First-principles data

Crystal	Symmetry	Functional	G-modulus [GPa]	Young's modulus of elasticity [GPa]
CaBa2Te3	P-3m1, no. 164	r2SCAN+rVV10	20	51
BeCuCoSi	F-43m, no. 216	r2SCAN	76	201
BiY3O6	R-3, no. 148	r2SCAN+rVV10	56	148
scheelite-type VScO4	I41/a, no. 88	r2SCAN+U	52	141
MgBF5	C2/c, no. 15	r2SCAN+rVV10	27	66
Os3Hf2Si	P63/mmc, no. 194	r2SCAN	62	173
GaIn4Pt3Cs	P6/mmm, no. 191	r2SCAN+rVV10	28	69
AlCo6Ti	Fm-3m, no. 225	r2SCAN	45	125
Pt15MoS16	I-4	r2SCAN	51	137
TiMnO4	P2/c, no. 13	r2SCAN+U	120	307
Ag2NaO4	I41/a, no. 88	r2SCAN	16	43
Mn2Fe5AuN7	R3m	r2SCAN	52	141